Simulation summary

B1 NaBr, Li_{Na} defect, 1 in 16 by PBEsol -> substitution energy 0.13 eV
Li1 Pd3 in #221, In_{Li} defect, 1 in 8 by PET-OMat-S (machine-learned potential) -> substitution energy -0.46 eV
Si1 Sn1 in #156, Co_{Si} defect (next to 1 Si and 3 Sn), 1 in 12 by PET-OMat-S (machine-learned potential) -> substitution energy 1.10 eV
Ge9 Si2 Sn1 in #156, Bi_{Sn} defect, 1 in 4 by PET-OMat-S (machine-learned potential) -> substitution energy 0.72 eV
Mo1 S3 Se1 Ta1 in #156, Sb_{S} defect (site 1 of 3), 1 in 12 by rev-vdW-DF2 -> substitution energy 2.49 eV
Br1 Cl2 Rb3 in #187, S_{Br} defect, 1 in 4 by LDA (remark: doubtful: it includes the strain energy of another functional's geometry) -> substitution energy 3.42 eV
zinc-blende SnGe, Al_{Sn} defect, 1 in 16 by PBE (remark: doubtful: it includes the strain energy of another functional's geometry) -> substitution energy -0.01 eV
Hf3S5Te, Bi substituting for Te in a sheet, 1 in 4 by PBE -> substitution energy 2.23 eV
Ge3 Si4 Sn1 in #1, Sb_{Sn} defect, 1 in 4 by LAK (remark: doubtful: it includes the strain energy of another functional's geometry) -> substitution energy 0.69 eV
Ge3 Si1 in #156, Al_{Ge} defect (site 2 of 6), 1 in 24 by rVV10 (remark: doubtful: it includes the strain energy of another functional's geometry) -> substitution energy 0.15 eV
Au1 La1 O2 in #194, Mg_{La} defect, 1 in 8 by PET-OMat-S+D3(BJ) (machine-learned potential) -> substitution energy 4.35 eV
Ag1 N1 O2 in #44, C_{N} defect, 1 in 8 by LDA (remark: doubtful: it includes the strain energy of another functional's geometry) -> substitution energy -0.17 eV